With vdW-DF-C09, we obtain for an ultrathin sheet of ZrSSe (-0.8% biaxial strain in its plane) a direction-averaged hole mass m$_h$ (harmonic mean) of 0.192 m0, an E(ε) − E(0) of 1.348 meV atom⁻¹ and an avg. in-plane σ$_{2D}$ (tension > 0) of -0.788 N/m. Calculations on CdPbO2 (P21/m) (on the lattice of CdSnO2) with PBE+D3(BJ) yield a direction-averaged hole mass m$_h$ (harmonic mean) of 0.818 m0. Calculations on BAl$_2$AsSb$_2$ (Cm) with WC (remark: doubtful: the gap is so narrow that the bands may be inverted) yield a direction-averaged hole mass m$_h$ (harmonic mean) of 0.183 m0. With PBEsol, we obtain for Sn2SiGeS4Se4 (C2) a direction-averaged hole mass m$_h$ (harmonic mean) of 0.662 m0. With PBE, we obtain for TaNbS5 (Cm) a direction-averaged hole mass m$_h$ (harmonic mean) of 1.004 m0. With PBEsol, we obtain for InSc$_3$O$_6$ (Cm) a direction-averaged hole mass m$_h$ (harmonic mean) of 3.362 m0. With PBE+D3(BJ), we obtain for MgZn$_6$O$_7$ (Imm2) (+3% biaxial strain in the (001) plane) a direction-averaged hole mass m$_h$ (harmonic mean) of 0.515 m0, an E(ε) − E(0) of 4.208 meV atom⁻¹ and a ⟨σ$_∥$⟩ (tension positive) of 1.512 GPa. Calculations on PbSrHfSnO$_6$ (Pmmm) (on the lattice of BaSrHfSnO6) with r²SCAN (remark: doubtful) yield a direction-averaged hole mass m$_h$ (harmonic mean) of 1.568 m0. With PBEsol, we obtain for TaNbO$_5$ (Pmm2) a direction-averaged hole mass m$_h$ (harmonic mean) of 1.902 m0. Calculations on KBBF (KBe$_2$BO$_3$F$_2$) (R32) (-2.25% biaxial strain in the (0001) plane) with LDA (remark: doubtful) yield a direction-averaged hole mass m$_h$ (harmonic mean) of 1.958 m0. With rSCAN, we obtain for CsRbZrCl$_6$ (F$\bar{4}$3m) (remark: doubtful) a direction-averaged hole mass m$_h$ (harmonic mean) of 1.732 m0. Calculations on SiGeN$_2$O (P2$_1$) (+2% biaxial strain in the (100) plane) with PBEsol (remark: doubtful) yield a direction-averaged hole mass m$_h$ (harmonic mean) of 5.379 m0.